Computed values

PBEsol predicts that barium cuprate in Cmcm has a formation energy from the elements of -1.67 eV/atom. DD-r²SCANH predicts that ScSF in Pnma has a calculated VBM–CBM gap of 3.61 eV.